- NaScTiF6 (space group P-31c): DFT (r2SCAN) cell volume per atom 13.6 A^3/atom
- Mn3Co6Sn2As (space group Cmmm): DFT (r2SCAN) calculated density 9.07 g/cm³, ΔE vs. competing phases 5 meV atom⁻¹, cohesive energy (E_coh) 4.12 eV per atom, N(EF) 0.28 per eV per atom
- Ti3O4 (space group I4_1/a): r²SCAN+U enthalpy of formation -2.92 eV per atom
- CuGa2Se3Cl (space group Cm): r²SCAN+rVV10 total magnetic moment per atom 0.00 Bohr magnetons per atom
- AgI3 (space group R-3m): DFT (PBE) total magnetic moment per atom 0.00 Bohr magnetons per atom
- RbLiMnO2 (space group C2/m): DFT (r2SCAN) total magnetic moment per atom 0.00 Bohr magnetons per atom
- LuRu3BeB (space group P-6m2): DFT (r2SCAN) total magnetic moment per atom 0.10 Bohr magnetons per atom
- LiLu2SbO6 (space group P1): hybrid DFT (HSE06) total magnetic moment per atom 0.00 Bohr magnetons per atom